DFT results

1. MoWO6, 2D slab, under an in-plane biaxial strain of +1.6%: PBEsol (remark: doubtful) average nearest-neighbour interatomic distance 1.770 Å, min. W–1NN distance 1.684 Å, longest W bond length in the first coordination shell 2.102 Å
2. SnMgF4 (Pmn2_1, No. 31), cell parameters taken from MgGeF4: rev-vdW-DF2 average nearest-neighbour interatomic distance 2.092 Å, avg. NN distance at the Sn site (4 neighbors) 2.352 Å
3. GeY2Te4 (I-4m2), on the lattice of GeSb2Te4: r²SCAN average nearest-neighbour interatomic distance 3.018 Å, avg. NN distance at the Y site (6 neighbors) 3.043 Å
4. PbCaS2 (P4/mmm, No. 123), cell parameters taken from CaPbSe2: PBE average nearest-neighbour interatomic distance 3.049 Å, avg. NN distance at the S site (6 neighbors) 3.053 Å
5. PdAg2Sn (Fm-3m), on the lattice of PdNi2Sn: PBEsol average nearest-neighbour interatomic distance 2.602 Å, avg. NN distance at the Ag site (8 neighbors) 2.602 Å
6. SnSi3 (P3m1), +3% shear strain between [11-20] and [0001]: r²SCAN average nearest-neighbour interatomic distance 2.432 Å, min. Sn–1NN distance 2.513 Å, longest Sn bond length in the first coordination shell 2.712 Å
7. PbGeP2 (P3m1, No. 156), (0001) biaxial strain, ε_∥ = -3.6%, ε_⊥ = 0: r2SCAN+D3(BJ) average nearest-neighbour interatomic distance 2.377 Å, min. P–1NN distance 2.278 Å, longest P bond length in the first coordination shell 2.350 Å
8. AgLuS2 (I4_1/amd, No. 141), (100) biaxial strain, ε_∥ = +1.6%, ε_⊥ = 0: PBEsol average nearest-neighbour interatomic distance 2.660 Å, min. Lu–1NN distance 2.660 Å, longest Lu bond length in the first coordination shell 2.700 Å